First-principles data

CaZrAs$_{2}$ [R$\bar{3}$m, rhombohedral]; r²SCAN; shear modulus of elasticity 52 GPa; elastic modulus (E) 127 GPa
Mg6Ni16Si7 [Fm-3m], (111) surface, no spin; r²SCAN; E$_{surf}$ 1.88 J/m^2
LuN [Fm-3m]; r²SCAN; ρ 11.69 g/cm3; ΔE vs. competing phases -723 meV/atom; crystal binding energy relative to isolated atoms 6.58 eV per atom; vs lab value: density = 11.59 g/cm³ (NaCl type)
Hg$_{2}$GeTe$_{4}$ [I$\bar{4}$2m, tetragonal], neutral point defect V$_\text{Te}$, tellurium-rich environment; r2SCAN+rVV10; formation enthalpy 1.21 eV
Nb$_{2}$Co$_{3}$Ge [P6$_{3}$/mmc, hexagonal], (10$\bar{1}$2) face, spin polarisation off; PBEsol; work function φ 4.09 eV
YFe$_{2}$Ge$_{2}$ [I4/mmm, tetragonal]; r²SCAN; largest site-resolved magnetic moment 2.77 μB; magnetization 0.74 T; modulus of the electron spin polarization P(E$_{F}$) 4 %; energy advantage of parallel spin alignment over the best alternative arrangement 33 meV per magnetic atom
Mn$_{9}$Co$_{8}$Al$_{18}$Ge [C2/m, monoclinic]; r²SCAN; net magnetic moment μ 0.65 μB/atom
Li16Tl15Zn16PdS32 [P1]; r2SCANh; atomic volume 20.8 A^3/atom
Na$_{7}$Sr$_{8}$Mn$_{8}$TlH$_{48}$ [Imm2, orthorhombic], (100) face; r²SCAN (remark: may be polar); E$_{surf}$ 0.37 J/m^2
AgNb$_{4}$S$_{8}$ [R3m, rhombohedral], (0001) face; r2SCAN+rVV10; E$_{surf}$ 0.21 J/m^2
MgB2O4 [Pbcn]; HSE06; ΔH$_{f}$ -2.59 eV per atom
In3CrO6 [R-3]; r²SCAN; shear modulus of elasticity 72 GPa; elastic modulus (E) 190 GPa